r²SCAN predicts that Ba2BN2Br in R-3m has a V/N of 25.5 Å^3/atom.